Relaxed structures from a DFT study of interstitial C near the interface of Al2O3 on 4H-SiC(0001)

They can include metastable forms and reference structures, such as a clean host or a free molecule. Learned potentials proposed many of the starting structures, and made any amorphous part.

A periodic cell (Al50C76H4O81Si75), relaxed in r2SCAN:
286
Lattice="11.0974 0 0 -0.4268 11.0892 0 0.2194 0.2714 24.2736" pbc="T T T"
C 8.194 0.823 0.157
C 10.315 3.087 0.233
C 7.315 3.762 0.21
C 4.285 4.456 0.193
C 6.437 6.689 0.198
C 0.432 8.228 0.175
C 5.59 9.682 0.233
C 0.041 0.098 0.312
C 5.18 1.54 0.343
C 8.654 8.917 0.273
C 2.6 10.503 0.348
C 2.22 2.345 0.378
C 1.27 5.252 0.353
C 9.446 5.999 0.416
C 3.446 7.556 0.358
Si 6.498 0.302 0.839
Si 8.602 2.538 0.815
Si 4.722 6.205 0.799
Si 6.872 8.424 0.8
Si 0.459 1.849 0.881
Si 5.612 3.293 0.86
Si 7.711 5.475 0.88
Si 1.697 7.035 0.854
Si 0.872 9.916 0.888
Si 8.993 10.692 0.887
Si 3.498 1.099 1.018
Si 2.628 4.071 0.984
Si 10.691 4.757 1.047
Si 9.906 7.714 0.985
Si 3.933 9.243 0.961
C 8.596 2.541 2.741
C 4.731 6.24 2.728
C 6.895 8.45 2.723
C 6.471 0.323 2.753
C 0.489 1.815 2.777
C 5.603 3.289 2.764
C 2.608 4.045 2.837
C 7.722 5.494 2.775
C 1.745 6.985 2.768
C 9.881 7.72 2.839
C 3.895 9.235 2.823
C 0.908 9.939 2.78
C 9.012 10.673 2.777
C 3.473 1.083 2.854
C 10.711 4.757 2.877
Si 1.754 0.573 3.425
Si 9.865 1.315 3.4
Si 6.891 2.049 3.385
Si 3.908 2.814 3.443
Si 8.989 4.256 3.43
Si 6.015 5.014 3.398
Si 3.039 5.775 3.417
Si 8.155 7.22 3.406
Si 5.181 7.964 3.38
Si 2.185 8.709 3.419
Si 10.295 9.452 3.426
Si 7.307 10.174 3.394
Si 4.346 10.937 3.442
Si 0.905 3.526 3.456
Si 0.058 6.492 3.459
C 1.758 0.567 5.311
C 9.868 1.313 5.299
C 6.881 2.045 5.289
C 3.9 2.797 5.324
C 0.91 3.522 5.332
C 9.004 4.261 5.317
C 6.021 5.01 5.294
C 3.041 5.755 5.31
C 0.057 6.484 5.334
C 8.158 7.223 5.3
C 5.176 7.96 5.285
C 2.186 8.699 5.311
C 10.298 9.449 5.311
C 7.306 10.172 5.292
C 4.327 10.925 5.321
Si 6.461 0.318 5.927
Si 3.468 1.064 5.933
Si 0.479 1.795 5.939
Si 8.58 2.537 5.931
Si 5.612 3.285 5.928
Si 2.618 4.026 5.942
Si 10.719 4.754 5.944
Si 7.728 5.5 5.929
Si 4.75 6.241 5.931
Si 1.763 6.976 5.948
Si 9.866 7.72 5.931
Si 6.878 8.451 5.927
Si 3.899 9.192 5.93
Si 0.909 9.929 5.936
Si 9.012 10.675 5.924
C 6.451 0.309 7.808
C 3.468 1.058 7.813
C 0.484 1.789 7.82
C 8.577 2.532 7.818
C 5.614 3.282 7.813
C 2.619 4.015 7.825
C 10.721 4.747 7.825
C 7.738 5.5 7.809
C 4.751 6.235 7.818
C 1.763 6.962 7.83
C 9.868 7.718 7.806
C 6.875 8.447 7.813
C 3.894 9.187 7.823
C 0.913 9.918 7.818
C 9.011 10.671 7.807
Si 8.146 0.801 8.442
Si 5.181 1.552 8.43
Si 2.195 2.288 8.449
Si 10.289 3.014 8.439
Si 4.33 4.508 8.445
Si 9.443 5.997 8.446
Si 8.581 8.942 8.441
Si 10.727 11.145 8.437
Si 7.316 3.79 8.458
Si 1.332 5.236 8.46
Si 6.462 6.72 8.461
Si 3.469 7.461 8.458
Si 0.478 8.19 8.451
Si 5.601 9.674 8.465
Si 2.615 10.425 8.454
C 8.124 0.789 10.336
C 5.18 1.558 10.299
C 10.277 2.995 10.318
C 4.331 4.496 10.339
C 9.459 6.006 10.315
C 6.468 6.71 10.347
C 0.486 8.172 10.342
C 8.576 8.943 10.317
C 10.731 11.125 10.319
C 2.202 2.286 10.356
C 7.326 3.804 10.371
C 1.331 5.212 10.363
C 3.46 7.45 10.354
C 5.591 9.662 10.37
C 2.615 10.43 10.356
Si 0.479 1.769 10.905
Si 8.56 2.51 10.893
Si 5.625 3.273 10.922
Si 2.626 4.008 10.946
Si 10.694 4.734 10.945
Si 0.912 9.891 10.949
Si 9.001 10.66 10.903
Si 6.41 0.301 10.981
Si 3.492 1.069 10.956
Si 7.788 5.546 11.034
Si 4.765 6.226 10.954
Si 1.754 6.926 10.962
Si 9.862 7.726 10.954
Si 6.878 8.428 11.004
Si 3.882 9.17 10.958
H 0.511 1.719 12.379
H 4.73 6.198 12.445
O 10.583 4.669 12.529
O 9.074 10.728 12.538
O 6.187 0.354 12.616
O 3.635 1.149 12.635
O 8.444 2.447 12.553
O 5.613 3.189 12.591
O 2.772 4.007 12.624
O 1.832 6.874 12.622
O 9.753 7.891 12.605
O 6.917 8.288 12.604
O 3.765 9.254 12.611
O 0.898 9.695 12.592
O 8.003 5.702 12.666
Al 4.019 2.883 13.549
Al 4.25 10.825 13.478
Al 9.355 4.09 13.649
Al 8.121 7.414 13.554
Al 9.576 1.039 13.743
Al 6.906 2.343 13.734
Al 2.014 8.471 13.664
Al 10.165 9.431 13.667
Al 2.56 5.402 13.928
O 10.333 2.612 14.125
O 10.487 11.112 14.399
O 7.97 1.018 14.582
O 5.151 1.925 14.622
O 7.738 3.751 14.572
O 8.71 8.89 14.602
O 2.718 10.119 14.601
O 3.952 4.363 14.701
O 2.866 7.064 14.722
O 0.465 8.74 14.733
O 2.047 1.663 14.863
O 1.268 4.53 14.946
Al 1.1 11.041 14.858
Al 0.716 2.779 15.041
O 9.756 5.202 15.047
O 5.146 10.457 15.146
O 7.634 6.801 15.239
Al 7.939 5.106 15.72
Al 6.707 11.157 15.747
Al 0.131 5.469 15.959
Al 3.818 9.58 16.072
Al 4.767 1.327 16.225
Al 8.157 8.372 16.206
Al 4.473 4.34 16.38
Al 2.81 7.12 16.484
Al 0.351 8.6 16.534
O 10.975 2.334 16.613
O 0.937 6.878 16.6
O 0.574 10.633 16.599
O 6.258 4.333 16.73
O 4.489 7.969 16.816
O 2.271 8.852 16.839
O 7.437 10.014 16.842
O 6.425 1.341 16.886
O 3.448 11.106 17.015
O 4.066 2.72 17.115
O 9.712 8.459 17.139
O 3.234 5.442 17.163
O 8.885 5.026 17.319
Al 0.229 0.896 17.572
O 0.361 4.65 17.602
Al 6.874 2.911 17.687
Al 10.058 3.517 17.727
O 7.265 7.449 17.701
Al 1.924 10.382 17.83
O 8.556 2.591 18.098
Al 5.606 7.805 18.204
Al 1.95 4.939 18.318
Al 8.569 6.429 18.344
O 1.847 0.982 18.402
Al 3.305 1.988 18.542
O 9.622 11.161 18.518
O 5.51 9.617 18.633
Al 7.129 10.353 18.605
O 0.526 9.129 18.702
Al 9.819 9.061 18.959
O 10.696 2.534 19.178
O 2.397 3.398 19.176
O 5.124 6.256 19.223
O 6.157 3.406 19.33
O 2.783 9.89 19.31
Al 9.192 1.423 19.418
O 9.749 7.21 19.392
O 4.626 1.148 19.493
O 7.38 0.818 19.551
O 2.05 6.097 19.641
O 8.108 9.302 19.593
Al 4.364 10.455 19.652
O 8.003 5.529 19.756
Al 6.354 5.073 19.924
Al 1.613 8.758 20.016
Al 1.028 2.758 20.142
Al 6.011 2.002 20.444
Al 3.769 6.503 20.438
Al 9.336 6.305 20.906
O 2.879 7.949 20.931
O 10.111 9.585 20.963
O 1.601 1.328 21.08
C 5.696 8.246 21.139
O 9.755 1.115 21.165
O 0.618 4.115 21.18
Al 1.464 5.728 21.416
Al 8.385 9.175 21.405
O 4.445 10.276 21.435
Al -0.219 11.2 21.495
O 4.537 2.502 21.642
O 3.294 5.232 21.591
O -0.008 6.95 21.587
O 5.207 7.1 21.578
O 1.249 9.599 21.612
O 8.091 7.362 21.68
O 7.333 2.326 21.769
O 6.416 4.989 21.772
O 9.253 4.743 22.004
O 7.312 10.503 21.99
Al 3.078 1.457 22.134
Al 2.973 9.39 22.18
Al 8.433 0.993 22.407
Al 7.682 3.938 22.509
Al -0.088 8.574 22.513
Al 5.809 9.755 22.544
Al 4.036 4.025 22.637
Al 6.681 6.687 22.552
Al 10.815 4.17 22.736
O 9.285 9.065 23.123
O 2.81 11.032 23.114
O 11.271 0.363 23.166
O 2.656 2.825 23.18
O 1.131 5.299 23.206
O 3.699 8.262 23.256
H 5.387 1.79 23.523
H 9.719 6.311 23.602

A periodic cell (Al50C76H4O81Si75, charge +1, net moment 1 μB), relaxed in r2SCAN:
286
Lattice="11.0974 0 0 -0.4268 11.0892 0 0.2194 0.2714 24.2736" pbc="T T T"
C 8.176 0.8 0.154
C 10.316 3.072 0.231
C 7.307 3.746 0.227
C 4.271 4.433 0.187
C 5.574 9.622 0.203
C 0.05 0.079 0.285
C 5.167 1.51 0.323
C 6.468 6.646 0.273
C 3.406 7.506 0.293
C 0.452 8.177 0.279
C 8.702 8.907 0.301
C 2.581 10.47 0.3
C 2.204 2.327 0.381
C 1.283 5.224 0.393
C 9.45 5.97 0.451
Si 6.477 0.262 0.821
Si 8.597 2.52 0.814
Si 4.72 6.181 0.786
Si 6.881 8.391 0.808
Si 0.449 1.829 0.888
Si 5.599 3.264 0.852
Si 7.719 5.44 0.932
Si 1.709 6.987 0.922
Si 3.912 9.197 0.915
Si 0.867 9.894 0.903
Si 8.998 10.686 0.878
Si 3.483 1.067 0.991
Si 2.627 4.042 1.012
Si 9.912 7.676 1.037
Si 10.695 4.726 1.069
C 6.454 0.287 2.738
C 8.586 2.514 2.743
C 4.715 6.213 2.723
C 6.896 8.429 2.727
C 3.457 1.048 2.834
C 0.476 1.79 2.786
C 5.588 3.258 2.759
C 7.718 5.458 2.812
C 1.736 6.948 2.811
C 3.873 9.191 2.788
C 0.898 9.915 2.79
C 9.01 10.657 2.772
C 2.603 4.011 2.858
C 10.703 4.726 2.899
C 9.868 7.69 2.875
Si 1.74 0.547 3.429
Si 9.854 1.293 3.408
Si 6.876 2.018 3.378
Si 3.898 2.776 3.445
Si 6.001 4.983 3.402
Si 3.032 5.741 3.44
Si 8.142 7.189 3.429
Si 5.169 7.934 3.37
Si 2.17 8.678 3.427
Si 10.283 9.43 3.437
Si 7.3 10.152 3.39
Si 4.328 10.899 3.422
Si 0.895 3.496 3.473
Si 8.981 4.222 3.453
Si 0.045 6.458 3.488
C 1.74 0.54 5.317
C 9.851 1.287 5.309
C 6.863 2.015 5.287
C 3.883 2.762 5.328
C 0.893 3.494 5.349
C 8.988 4.23 5.337
C 6 4.979 5.3
C 3.025 5.723 5.328
C 8.136 7.193 5.316
C 5.157 7.931 5.279
C 2.166 8.67 5.316
C 10.277 9.423 5.321
C 7.29 10.146 5.289
C 4.306 10.891 5.308
C 0.035 6.454 5.357
Si 6.439 0.29 5.921
Si 3.45 1.032 5.935
Si 0.461 1.768 5.948
Si 8.559 2.507 5.941
Si 5.593 3.253 5.933
Si 7.707 5.469 5.941
Si 4.732 6.211 5.936
Si 9.844 7.693 5.943
Si 6.857 8.425 5.927
Si 3.877 9.161 5.926
Si 0.888 9.901 5.941
Si 8.99 10.649 5.93
Si 2.602 3.993 5.954
Si 10.699 4.724 5.963
Si 1.742 6.946 5.958
C 6.425 0.281 7.808
C 3.444 1.029 7.818
C 0.461 1.763 7.831
C 8.551 2.505 7.831
C 5.59 3.252 7.822
C 2.597 3.985 7.84
C 10.695 4.721 7.845
C 7.711 5.471 7.825
C 4.727 6.204 7.824
C 1.732 6.931 7.84
C 9.838 7.691 7.82
C 6.848 8.42 7.814
C 3.863 9.155 7.818
C 0.884 9.886 7.823
C 8.983 10.645 7.815
Si 8.118 0.777 8.447
Si 5.156 1.523 8.436
Si 10.262 2.988 8.45
Si 8.551 8.917 8.448
Si 5.569 9.643 8.45
Si 2.585 10.396 8.449
Si 10.701 11.118 8.435
Si 2.173 2.259 8.46
Si 7.287 3.76 8.472
Si 4.308 4.476 8.46
Si 1.309 5.204 8.474
Si 9.414 5.973 8.461
Si 6.432 6.695 8.464
Si 3.439 7.425 8.451
Si 0.446 8.158 8.461
C 8.093 0.77 10.348
C 5.154 1.527 10.312
C 10.249 2.973 10.332
C 9.421 5.988 10.339
C 3.419 7.406 10.339
C 8.535 8.923 10.334
C 5.542 9.628 10.348
C 10.7 11.102 10.314
C 2.177 2.257 10.376
C 7.291 3.777 10.395
C 4.307 4.461 10.361
C 1.303 5.178 10.38
C 6.43 6.69 10.354
C 0.443 8.139 10.362
C 2.574 10.401 10.351
Si 0.45 1.743 10.904
Si 8.535 2.495 10.912
Si 3.827 9.122 10.922
Si 0.871 9.864 10.939
Si 8.974 10.646 10.896
Si 6.378 0.259 10.963
Si 3.466 1.037 10.96
Si 5.595 3.235 10.966
Si 2.604 3.978 10.976
Si 10.663 4.714 10.957
Si 7.743 5.522 11.034
Si 4.727 6.197 10.956
Si 1.719 6.892 10.97
Si 9.815 7.708 10.985
Si 6.823 8.414 10.988
H 0.465 1.683 12.381
O 10.542 4.685 12.542
H 4.685 6.187 12.45
O 9.082 10.737 12.535
O 6.169 0.221 12.597
O 3.63 1.092 12.643
O 8.457 2.462 12.581
O 5.587 3.125 12.638
O 1.797 6.845 12.633
O 6.832 8.317 12.607
O 3.659 9.169 12.567
O 0.817 9.662 12.587
O 2.761 3.983 12.657
O 7.922 5.715 12.672
O 9.657 7.913 12.665
Al 4.181 10.717 13.396
Al 8.036 7.385 13.496
Al 3.963 2.818 13.643
Al 10.178 9.486 13.638
Al 9.604 1.092 13.711
Al 9.36 4.079 13.681
Al 1.953 8.46 13.656
Al 6.902 2.338 13.817
Al 2.578 5.424 13.919
O 10.358 2.636 14.149
O 10.528 11.152 14.375
O 7.962 0.928 14.498
O 2.663 10.142 14.543
O 7.756 3.754 14.627
O 8.407 9.17 14.555
O 5.212 1.909 14.7
O 3.948 4.377 14.745
O 2.872 7.094 14.713
O 0.374 8.682 14.744
O 2.11 1.797 14.775
O 5.185 10.142 14.832
Al 6.988 10.374 14.797
Al 1.151 11.171 14.829
Al 0.745 2.874 15.038
O 1.281 4.606 14.958
O 9.776 5.197 15.081
O 7.737 6.871 15.232
Al 7.985 5.145 15.747
Al 3.882 9.556 15.948
Al 0.154 5.532 15.981
Al 8.126 8.423 16.24
Al 4.905 1.397 16.33
Al 4.467 4.412 16.425
Al 2.856 7.16 16.475
O 11.034 2.435 16.618
O 0.995 6.916 16.648
Al 0.406 8.645 16.564
O 7.174 9.991 16.56
O 0.664 10.745 16.56
O 6.268 4.413 16.772
O 4.552 7.953 16.763
O 2.349 8.901 16.789
O 3.588 11.085 16.888
O 9.718 8.55 17.057
O 6.425 1.368 17.205
O 4.112 2.793 17.151
O 3.263 5.539 17.27
O 8.889 5.119 17.353
Al 0.325 1.003 17.56
O 0.352 4.747 17.642
O 7.303 7.537 17.733
Al 6.89 3.028 17.784
Al 10.086 3.588 17.75
Al 2.032 10.481 17.759
Al 6.655 10.921 18.02
O 8.579 2.674 18.112
Al 5.611 7.907 18.174
O 1.958 1.126 18.315
Al 1.885 5.204 18.415
Al 8.631 6.523 18.385
O 9.748 11.256 18.515
Al 3.322 2.192 18.604
O 0.593 9.085 18.552
O 5.397 9.694 18.634
Al 9.94 9.239 18.875
C 7.887 9.497 19.128
O 10.704 2.599 19.198
O 2.39 3.599 19.222
O 2.677 10.019 19.323
Al 9.184 1.463 19.408
O 6.163 3.546 19.406
O 9.715 7.406 19.45
O 4.605 1.23 19.5
O 5.353 6.591 19.539
O 7.367 0.906 19.564
O 1.673 6.463 19.68
Al 4.271 10.52 19.694
O 8.111 5.597 19.803
Al 1.726 8.471 19.823
Al 6.444 5.21 19.982
Al 1.034 2.855 20.137
O 7.401 9.009 20.119
Al 5.958 2.088 20.471
O 3.273 8.161 20.677
O 9.964 9.796 20.764
O 1.536 1.362 21.026
Al 9.418 6.346 20.954
Al 4.385 6.956 21.097
O 9.641 1.225 21.207
O 0.683 4.193 21.2
Al 1.526 5.813 21.426
O 4.508 10.317 21.439
O 1.238 9.233 21.519
Al 10.728 11.324 21.465
O 4.434 2.578 21.62
O 3.427 5.488 21.6
O -0.051 6.873 21.725
Al 8.54 9.154 21.653
O 7.221 2.37 21.823
O 6.431 5.172 21.812
O 8.302 7.373 21.886
O 5.684 7.892 21.942
O 9.261 4.717 22.016
Al 2.988 1.466 22.131
Al 2.958 9.369 22.072
O 7.322 10.395 22.114
Al 8.301 0.998 22.416
Al 7.668 3.986 22.535
Al 5.755 9.639 22.514
Al 3.948 4.082 22.627
Al 6.837 6.779 22.637
Al 10.844 4.208 22.747
Al 0.093 8.43 22.665
O 2.745 10.982 23.043
O 0.348 0.377 23.13
O 3.409 8.037 23.142
O 2.593 2.839 23.177
O 1.218 5.285 23.23
O 9.497 9.155 23.163
H 5.364 1.774 23.503
H 9.701 6.287 23.637

A periodic cell (Al50C76H4O81Si75, charge +1, net moment 1 μB), relaxed in r2SCAN:
286
Lattice="11.0974 0 0 -0.4268 11.0892 0 0.2194 0.2714 24.2736" pbc="T T T"
C 8.19 0.816 0.158
C 10.311 3.07 0.24
C 7.312 3.755 0.211
C 4.279 4.445 0.181
C 6.448 6.669 0.22
C 0.432 8.21 0.196
C 5.584 9.678 0.236
C 0.048 0.085 0.309
C 5.176 1.531 0.337
C 3.439 7.538 0.322
C 8.663 8.908 0.265
C 2.594 10.487 0.33
C 2.213 2.331 0.376
C 1.271 5.233 0.36
C 9.447 5.986 0.424
Si 8.601 2.531 0.827
Si 4.718 6.193 0.796
Si 6.882 8.411 0.796
Si 6.495 0.304 0.854
Si 0.457 1.834 0.891
Si 5.605 3.283 0.86
Si 7.721 5.458 0.91
Si 1.696 7.019 0.863
Si 0.871 9.9 0.894
Si 8.997 10.681 0.882
Si 3.491 1.083 1.012
Si 2.626 4.056 0.991
Si 9.907 7.701 0.994
Si 3.92 9.227 0.954
Si 10.692 4.744 1.055
C 8.593 2.532 2.744
C 4.728 6.229 2.722
C 6.895 8.443 2.715
C 6.469 0.313 2.754
C 3.47 1.069 2.846
C 0.487 1.805 2.78
C 5.6 3.279 2.76
C 2.609 4.032 2.839
C 7.723 5.48 2.789
C 1.744 6.971 2.77
C 9.877 7.71 2.843
C 3.891 9.218 2.81
C 0.909 9.928 2.781
C 9.014 10.665 2.77
C 10.71 4.745 2.882
Si 1.752 0.562 3.428
Si 9.864 1.306 3.404
Si 6.888 2.042 3.39
Si 3.906 2.801 3.445
Si 8.991 4.245 3.442
Si 6.012 5.004 3.402
Si 3.038 5.763 3.421
Si 8.154 7.212 3.413
Si 5.18 7.952 3.377
Si 2.182 8.695 3.422
Si 10.295 9.443 3.429
Si 7.309 10.165 3.394
Si 4.341 10.924 3.439
Si 0.904 3.515 3.462
Si 0.056 6.482 3.465
C 1.755 0.559 5.311
C 9.866 1.305 5.299
C 6.879 2.038 5.289
C 3.898 2.787 5.322
C 0.907 3.514 5.335
C 9.002 4.253 5.323
C 6.018 5.003 5.294
C 3.039 5.747 5.311
C 0.055 6.476 5.337
C 8.154 7.216 5.302
C 5.175 7.952 5.28
C 2.185 8.691 5.31
C 10.296 9.442 5.311
C 7.305 10.165 5.288
C 4.324 10.915 5.315
Si 6.458 0.31 5.926
Si 3.466 1.056 5.934
Si 0.476 1.788 5.942
Si 8.578 2.529 5.935
Si 5.609 3.278 5.93
Si 2.616 4.018 5.943
Si 10.717 4.747 5.949
Si 7.725 5.493 5.932
Si 4.747 6.235 5.932
Si 9.864 7.713 5.934
Si 6.875 8.445 5.929
Si 3.896 9.184 5.931
Si 0.906 9.922 5.939
Si 9.009 10.667 5.926
Si 1.761 6.969 5.951
C 6.448 0.303 7.806
C 3.465 1.052 7.812
C 0.481 1.784 7.822
C 8.575 2.526 7.82
C 5.612 3.278 7.812
C 2.616 4.01 7.824
C 10.717 4.742 7.828
C 7.735 5.496 7.81
C 4.749 6.231 7.818
C 1.76 6.958 7.831
C 9.864 7.713 7.808
C 6.871 8.442 7.814
C 3.891 9.182 7.823
C 0.91 9.912 7.819
C 9.007 10.666 7.808
Si 8.142 0.796 8.442
Si 5.178 1.547 8.428
Si 2.192 2.283 8.448
Si 10.286 3.009 8.442
Si 4.327 4.505 8.444
Si 9.44 5.993 8.448
Si 8.577 8.938 8.443
Si 10.724 11.14 8.438
Si 7.314 3.785 8.457
Si 1.329 5.231 8.459
Si 6.459 6.716 8.463
Si 3.466 7.457 8.459
Si 0.474 8.185 8.453
Si 5.598 9.669 8.466
Si 2.612 10.42 8.455
C 8.12 0.787 10.335
C 5.177 1.557 10.298
C 10.273 2.993 10.323
C 4.327 4.495 10.336
C 9.456 6.005 10.319
C 0.481 8.171 10.346
C 8.571 8.941 10.319
C 10.726 11.123 10.32
C 2.198 2.284 10.355
C 7.324 3.802 10.369
C 1.327 5.21 10.36
C 6.464 6.707 10.351
C 3.455 7.448 10.355
C 5.586 9.66 10.373
C 2.61 10.429 10.358
Si 0.476 1.767 10.906
Si 8.555 2.507 10.893
Si 5.623 3.274 10.915
Si 2.622 4.007 10.939
Si 10.692 4.734 10.946
Si 0.906 9.891 10.949
Si 8.996 10.659 10.904
Si 6.407 0.302 10.979
Si 3.488 1.071 10.954
Si 7.786 5.543 11.036
Si 4.761 6.224 10.954
Si 1.749 6.924 10.957
Si 9.857 7.726 10.958
Si 6.873 8.426 11.005
Si 3.877 9.169 10.957
H 0.512 1.714 12.381
H 4.721 6.194 12.446
O 10.589 4.681 12.531
O 9.067 10.732 12.54
O 6.185 0.361 12.614
O 3.633 1.157 12.636
O 8.431 2.444 12.555
O 5.614 3.203 12.585
O 2.765 4.013 12.619
O 1.822 6.87 12.62
O 9.745 7.896 12.614
O 6.909 8.285 12.605
O 3.753 9.258 12.613
O 0.886 9.699 12.597
O 8.009 5.692 12.673
Al 4.025 2.912 13.535
Al 4.246 10.834 13.459
Al 9.342 4.113 13.638
Al 8.116 7.419 13.552
Al 9.561 1.054 13.736
Al 6.901 2.352 13.734
Al 1.997 8.48 13.654
Al 10.151 9.444 13.668
Al 2.543 5.422 13.903
O 10.321 2.629 14.113
O 10.469 11.125 14.404
O 7.965 1.023 14.596
O 5.151 1.964 14.619
O 7.732 3.758 14.582
O 8.697 8.909 14.611
O 2.702 10.133 14.597
O 3.941 4.398 14.692
O 2.848 7.083 14.713
O 0.457 8.754 14.748
Al 1.082 11.051 14.844
O 2.03 1.669 14.877
O 1.264 4.546 14.947
Al 0.702 2.793 15.027
O 9.746 5.225 15.046
O 5.134 10.484 15.133
O 7.623 6.815 15.24
Al 7.934 5.121 15.714
Al 6.695 11.166 15.758
Al 0.125 5.487 15.947
Al 3.8 9.604 16.033
Al 4.757 1.351 16.206
Al 8.153 8.376 16.202
Al 4.461 4.367 16.364
Al 2.797 7.143 16.464
O 10.939 2.356 16.597
O 0.939 6.889 16.615
Al 0.35 8.618 16.552
O 0.562 10.647 16.6
O 6.241 4.367 16.736
O 4.501 7.989 16.749
O 6.407 1.359 16.884
O 2.287 8.873 16.86
O 7.362 9.991 16.881
O 3.466 11.118 17.013
O 4.056 2.752 17.094
O 3.24 5.486 17.192
O 9.702 8.462 17.154
O 8.873 5.031 17.322
Al 0.208 0.922 17.552
O 0.338 4.668 17.601
Al 6.856 2.929 17.667
Al 10.033 3.528 17.714
O 7.282 7.44 17.7
Al 1.92 10.442 17.808
O 8.53 2.594 18.099
Al 5.607 7.758 18.093
Al 1.915 4.984 18.308
Al 8.613 6.45 18.343
O 1.831 1.058 18.355
Al 3.297 2.042 18.52
O 9.628 11.16 18.525
O 0.552 9.11 18.684
Al 7.11 10.288 18.657
O 5.509 9.462 18.816
Al 9.852 9.077 18.969
O 10.675 2.535 19.163
O 2.392 3.451 19.174
O 6.165 3.425 19.331
O 5.175 6.309 19.26
O 2.727 10.063 19.331
O 4.635 1.197 19.446
Al 9.163 1.421 19.395
O 9.783 7.224 19.412
O 7.358 0.777 19.549
O 8.138 9.28 19.635
Al 4.347 10.511 19.629
O 2.006 6.141 19.666
O 8.04 5.552 19.762
Al 6.401 5.079 19.916
Al 1.704 8.76 19.957
Al 1.023 2.751 20.102
Al 5.981 2.018 20.436
Al 3.729 6.474 20.35
O 3.179 8.078 20.693
Al 9.367 6.305 20.915
O 1.58 1.313 21.049
O 10.171 9.644 20.96
O 9.721 1.165 21.171
O 0.612 4.082 21.182
Al 1.437 5.682 21.44
C 5.749 8.278 21.434
Al 8.467 9.185 21.435
O 4.493 10.381 21.422
Al 10.811 11.279 21.488
O 4.503 2.506 21.625
O 3.307 5.27 21.58
O -0.017 6.903 21.627
O 5.341 7.138 21.634
O 1.341 9.391 21.613
O 8.114 7.371 21.71
O 7.297 2.305 21.77
O 6.45 4.974 21.764
O 9.247 4.725 22.012
O 7.359 10.497 21.997
Al 3.049 1.436 22.127
Al 3.047 9.371 22.136
Al 8.421 1.011 22.419
Al 7.691 3.895 22.516
Al -0.019 8.554 22.536
Al 4.001 4.016 22.635
Al 6.821 6.561 22.623
Al 5.815 9.94 22.575
Al 10.81 4.139 22.746
O 9.332 9.077 23.118
O 2.82 10.998 23.09
O 0.275 0.343 23.156
O 2.636 2.807 23.172
O 1.148 5.252 23.212
O 3.623 8.141 23.192
H 5.383 1.786 23.517
H 9.724 6.297 23.61
